{"formula": "RuMn2N", "sg": "R3m", "xc": "r2SCAN", "electric field gradient Vzz at Ru [×10²¹ V/m²]": 3.20, "asymmetry parameter η of the Ru EFG tensor": 0.85, "magnitude of the Ru quadrupole coupling constant [MHz]": 35.6, "frequency of the uppermost Ru NQR line [MHz]": 9.65, "electric field gradient Vzz at N [×10²¹ V/m²]": -0.82, "asymmetry parameter η of the N EFG tensor": 0.44}
{"formula": "CdSeO4·H2O", "sg": "P21/c", "xc": "r2SCAN", "electric field gradient Vzz at Cd [×10²¹ V/m²]": 6.47, "asymmetry parameter η of the Cd EFG tensor": 0.74, "electric field gradient Vzz at Se [×10²¹ V/m²]": -2.06, "asymmetry parameter η of the Se EFG tensor": 0.77}
{"formula": "EuPd2S4O16", "sg": "C2/m", "xc": "r2SCAN", "electric field gradient Vzz at S [×10²¹ V/m²]": 2.12, "asymmetry parameter η of the S EFG tensor": 0.88, "magnitude of the S quadrupole coupling constant [MHz]": 3.56, "frequency of the uppermost S NQR line [MHz]": 2.00}
{"formula": "AgInO5Se", "sg": "C2/c", "xc": "r2SCAN", "electric field gradient Vzz at Se [×10²¹ V/m²]": 1.37, "asymmetry parameter η of the Se EFG tensor": 0.46}
{"formula": "LaScAl", "sg": "P4/nmm", "xc": "r2SCAN", "electric field gradient Vzz at La [×10²¹ V/m²]": -14.0, "asymmetry parameter η of the La EFG tensor": 0.00, "magnitude of the La quadrupole coupling constant [MHz]": 69.5, "frequency of the uppermost La NQR line [MHz]": 14.9, "electric field gradient Vzz at Sc [×10²¹ V/m²]": 0.60, "asymmetry parameter η of the Sc EFG tensor": 0.00}
{"formula": "InCu2Ca8", "sg": "C2/m", "xc": "r2SCAN", "electric field gradient Vzz at Cu [×10²¹ V/m²]": -0.97, "asymmetry parameter η of the Cu EFG tensor": 0.19, "magnitude of the Cu quadrupole coupling constant [MHz]": 5.18, "frequency of the uppermost Cu NQR line [MHz]": 2.61, "electric field gradient Vzz at In [×10²¹ V/m²]": -0.36, "asymmetry parameter η of the In EFG tensor": 0.83}
{"formula": "InAu8Sb4", "sg": "P-1", "xc": "r2SCAN", "electric field gradient Vzz at In [×10²¹ V/m²]": -14.8, "asymmetry parameter η of the In EFG tensor": 0.64, "magnitude of the In quadrupole coupling constant [MHz]": 275, "frequency of the uppermost In NQR line [MHz]": 44.4}
{"formula": "Sn2NpNaI8", "sg": "P2/m", "xc": "r2SCAN+U", "electric field gradient Vzz at Na [×10²¹ V/m²]": 0.44, "asymmetry parameter η of the Na EFG tensor": 0.03, "magnitude of the Na quadrupole coupling constant [MHz]": 1.11, "frequency of the uppermost Na NQR line [MHz]": 0.555, "electric field gradient Vzz at Sn [×10²¹ V/m²]": 3.39, "asymmetry parameter η of the Sn EFG tensor": 0.73}
{"formula": "CuGeF5", "sg": "Immm", "xc": "r2SCAN", "electric field gradient Vzz at Cu [×10²¹ V/m²]": -2.94, "asymmetry parameter η of the Cu EFG tensor": 0.81, "magnitude of the Cu quadrupole coupling constant [MHz]": 15.7, "frequency of the uppermost Cu NQR line [MHz]": 8.65, "electric field gradient Vzz at Ge [×10²¹ V/m²]": 12.8, "asymmetry parameter η of the Ge EFG tensor": 0.21}
{"formula": "MoW8", "sg": "I4/mmm", "xc": "r2SCAN", "electric field gradient Vzz at Mo [×10²¹ V/m²]": -0.53, "asymmetry parameter η of the Mo EFG tensor": 0.00, "magnitude of the Mo quadrupole coupling constant [MHz]": 0.284, "frequency of the uppermost Mo NQR line [MHz]": 0.085}
{"formula": "PdRbH2", "sg": "Cmcm", "xc": "r2SCAN", "electric field gradient Vzz at Rb [×10²¹ V/m²]": 4.20, "asymmetry parameter η of the Rb EFG tensor": 0.44, "magnitude of the Rb quadrupole coupling constant [MHz]": 13.5, "frequency of the uppermost Rb NQR line [MHz]": 6.98, "electric field gradient Vzz at Pd [×10²¹ V/m²]": 16.9, "asymmetry parameter η of the Pd EFG tensor": 0.77}
{"formula": "Bi2Sc2La2P", "sg": "I4/mmm", "xc": "r2SCAN+rVV10", "electric field gradient Vzz at La [×10²¹ V/m²]": -11.1, "asymmetry parameter η of the La EFG tensor": 0.00, "magnitude of the La quadrupole coupling constant [MHz]": 55.1, "frequency of the uppermost La NQR line [MHz]": 11.8, "electric field gradient Vzz at Sc [×10²¹ V/m²]": -9.52, "asymmetry parameter η of the Sc EFG tensor": 0.08}